## Os3O6Br5Cl [No. 42], uniaxial [100] strain of +2%
r2SCAN+D3(BJ) results
maximum first-shell O–neighbour separation r_max: 1.861 Å
strain averaged over the two transverse directions: -0.772 %

## calcium ferrite-type CaAl2O4 [Pnma], at 4 GPa
r2SCAN results
maximum first-shell O–neighbour separation r_max: 1.969 Å
(V − V0)/V0: -1.851 %

## orthorhombic CaZrO3, uniaxial [010] strain of -1.6%
r2SCAN results
maximum first-shell O–neighbour separation r_max: 2.450 Å
strain averaged over the two transverse directions: 0.358 %

## moganite (SiO2) [C2/c], -0.8% biaxial strain in the (010) plane
r2SCAN results
maximum first-shell O–neighbour separation r_max: 1.622 Å
out-of-plane strain normal to (010): 0.019 %

## orthorhombic perovskite SrZrO3 [No. 62], uniaxial [100] strain of +2.4%
HSE06 results
maximum first-shell O–neighbour separation r_max: 2.117 Å
strain averaged over the two transverse directions: -0.614 %

## Sr5CaO6 [No. 12], -1% biaxial strain parallel to (010)
HSE06 results
maximum first-shell O–neighbour separation r_max: 2.624 Å
out-of-plane strain normal to (010): 0.642 %

## CaIn2SiO6 [No. 9], at 4 GPa
r2SCAN results
maximum first-shell O–neighbour separation r_max: 2.492 Å
(V − V0)/V0: -3.740 %

## C22H19NOSe [No. 1]
r2SCAN+D3(BJ) results
maximum first-shell O–neighbour separation r_max: 1.225 Å

## Sr2Ta2O7 [No. 36], uniaxial [010] strain of +0.75%
r2SCAN results
maximum first-shell O–neighbour separation r_max: 2.164 Å
strain averaged over the two transverse directions: -0.121 %

## FeMnO3 [No. 11], at 12 GPa
r2SCAN results
maximum first-shell O–neighbour separation r_max: 2.214 Å
(V − V0)/V0: -7.580 %

## Ba2Si3O8 [No. 4], +1.5% biaxial strain parallel to (001)
r2SCAN results
maximum first-shell O–neighbour separation r_max: 1.672 Å
out-of-plane strain normal to (001): -1.085 %

## wolframite-type FeWO4, +2.25% biaxial strain parallel to (001)
r2SCAN results
maximum first-shell O–neighbour separation r_max: 2.147 Å
out-of-plane strain normal to (001): -1.642 %